compound, symmetry, system, method, remark, result
AgBSe2, C2/m, -, DFT (r2SCAN), -, V/N 20.4 Å3/atom
HfSnPtS6, "P3m1, No. 156", -, DFT (LDA), -, computed direct band gap 1.324 eV
SrMg2As2, "P-3m1, No. 164", uniaxially strained by +4.5% along [0001], B3LYP, -, computed direct band gap 2.608 eV
TcPd2PtO6, "Cmmm, No. 65", -, vdW-DF2, -, DOS near EF (about ±0.2 eV) 0.702 states/eV per atom
Rh2PtAl, "P4/mmm, No. 123", -, PET-OMat-S (machine-learned potential), -, elastic modulus C44 129.0 GPa; Voigt-Reuss-Hill Poisson ratio ν_VRH 0.342; polycrystalline longitudinal sound velocity 5.021 km s⁻¹; polycrystalline shear wave velocity 2.458 km s⁻¹; θD^el 338.3 K
Ti3Si4, "I4/mmm, No. 139", -, optPBE-vdW, -, V/N 15.1 Å3/atom
MoSi5C6, P3m1, -, r2SCAN+D3(BJ), -, E_f -0.16 eV atom⁻¹
In4Ga3AlP8, "P-4m2, No. 115", -, DFT (LDA), doubtful: it includes the strain energy of another functional's geometry, E_f -0.31 eV atom⁻¹